At the DFT (PBEsol) level, barium indate (space group C2/m) shows an elastic Debye temperature θ$_D$ of 312.9 K.
According to SevenNet-0 (machine-learned potential), InPt$_4$Pd$_4$ (space group I4/mmm) has an elastic Debye temperature θ$_D$ of 217.2 K.